First-principles data

crystal; symmetry; system; method; result
Pt8Al intermetallic; -; slab model of the (100) surface, ~8 Å thick ({110} of the parent cubic lattice); TM; workfunction 5.19 eV
FH2MgRb; P4/mmm; Sr on the Rb site, 1/8 substitution; HSE06; "computed largest E_g near the Fermi energy 3.635 eV; computed energy separation between the highest filled and lowest empty states 0.000 eV"
ordered Rb0.5Na0.5CdBi; P4mm; -; PBEsol; "G_H 7.18 GPa; Young's modulus E in the Hill approximation 18.89 GPa; second-order elastic constant C11 42.62 GPa; second-order elastic constant C12 13.92 GPa; second-order elastic constant C13 10.75 GPa; second-order elastic constant C33 16.24 GPa"
As2In5N2P; Cm; neutral As vacancy (site 1 of 2), 30-atom simulation cell; LDA; density of states N(E) averaged over approximately E_F ± 0.4 eV 0.179 states/eV per atom